Calculated properties

1. ilmenite-type ZnTiO3, Mg_Ti, sublattice concentration 1/8: PBE0 calculated largest E_g near the Fermi energy 4.069 eV, calculated E_gap (HOMO-LUMO) 0.000 eV, net μ_spin per cell 2 Bohr magnetons, maximum atom-resolved spin moment 0.323 Bohr magnetons [experimental value: undoped ZnTiO3 (R-3): band gap = 3.1 eV]
2. IrCo7 (Fm-3m, cubic), neutral V_Co (next to 10 Co and 2 Ir), 32-atom supercell: HSE06 D(E) averaged from about 0.4 eV below to about 0.4 eV above E_F 0.245 states/eV per atom, DOS spin polarization near E_F -34.47 %, net μ_spin per cell 58.48 Bohr magnetons, maximum atom-resolved spin moment 2.197 Bohr magnetons
3. BaMg2AuAg (100) surface (I4mm, tetragonal), slab thickness = 8.9 Å: HSE06 calculated band gap E_g 0.00 eV
4. SbTeCl, neutral Te-on-Cl antisite in a sheet, 36-atom cell, from the pure elements: PBEsol defect formation energy 1.94 eV